Calculated properties

PBEsol run on V₂Cs₂I₃Br₃ (space group No. 164), superlattice, 2/2 stacking (remark: not the ground state) finished: maximum site-projected spin moment = 2.479 Bohr magnetons
LDA run on Cr₂Se₂Te, two-dimensional structure finished: maximum site-projected spin moment = 2.833 Bohr magnetons
vdW-DF-cx run on Bi₂MnTe₄, two-dimensional structure finished: maximum site-projected spin moment = 4.288 Bohr magnetons
LDA run on NiClBr, sheet finished: maximum site-projected spin moment = 1.335 Bohr magnetons
RPBE run on LaGdO₃ (space group No. 156) finished: maximum site-projected spin moment = 6.947 Bohr magnetons